Computed values

## MgCdPo2 (R3m)
r2SCAN+rVV10 results
volume: 37.0 A^3/atom

## TaRu3 (Pm-3m)
DFT-r2SCAN results
volume: 14.5 A^3/atom